Crystal	Symmetry	Theory	Unit-cell edge length a [Å]	Cell length b [Å]	c [Å]	Theoretical density [g/cc]	Average nearest-neighbor distance [Å]	Shortest Mo–neighbor distance in the first coordination shell [Å]
LiMoPO5	Pnma	LDA	7.288	6.506	7.258	4.128	1.680	1.885